Computed values

| crystal | system | theory | remark | average tilt of the tails away from the perpendicular to the surface [deg] |
|---|---|---|---|---|
| adsorbate-free β-phase Mo₂N(001) | ordered monolayer of the phosphonic acid C8H19O3P (R-PO(OH)2 → RPO3H* + ½ H2, R = octyl), 3.69 molecules/nm², 2 per cell | rev-vdW-DF2 | this kind of calculation missed its lab check; r2SCAN+rVV10's magnetism here may be an artefact; such tilts were far too large; protons moved, so the layer isn't quite the equation's product | 45.5 |
| bare (100) surface of ZrN | ordered monolayer of the thiol C6H6S (R-SH → RS* + ½ H2, R = phenyl), 4.77 molecules/nm², 2 per cell | rev-vdW-DF2 | this kind of calculation missed its lab check; such tilts were far too large | 35.5 |